DFT results

Calculations on a phosphorus atom occupying an oxygen lattice site (P_O) (14-fold site) in La₃N₃O₂Si [Fmm2] (1 of 8 replaced) with HSE06 yield a theoretical widest gap near the Fermi level of 2.233 eV, a theoretical gap between filled and empty levels of 0.000 eV, a net spin moment of the cell of 0.999 μB and a largest spin moment on one atom of 0.126 μB.
Calculations on neutral hydrogen at an interstitial site (Hᵢ) in F₅MnRb₂ [P4/mmm] (periodic cell with 32 atoms) with HSE06 (remark: doubtful) yield a theoretical widest gap near the Fermi level of 2.096 eV, a net spin moment of the cell of 0.001 μB and a largest spin moment on one atom of 4.193 μB.
Calculations on the neutral scandium vacancy (V_Sc) (site 2 of 2) in LiNbO₆Sc₂ [R3] (periodic cell with 40 atoms) with B3PW91 yield a theoretical widest gap near the Fermi level of 2.730 eV, a theoretical gap between filled and empty levels of 2.497 eV, a net spin moment of the cell of 3 μB and a largest spin moment on one atom of 0.716 μB.
With HSE06, we obtain for As₅BGa₂In₂ [I4̄m2] a theoretical widest gap near the Fermi level of 0.588 eV and a theoretical gap between filled and empty levels of 0.588 eV.